Calculated properties

freestanding (-111)-oriented monoclinic HfO2 (P21/c) thin film with a thickness of 6 cation layers, clean surfaces, 2 Dy substituting for Hf and 1 O vacancy per 44 Å² cell, dopants in the subsurface (second) cation layer
functional: r2SCAN on r2SCAN+rVV10 geometries
remark: the same calculation in r2SCAN+rVV10 missed its lab check; includes a move of the O vacancy to the surface
segregation energy from the film's middle (negative if favorable): -0.488 eV per Dy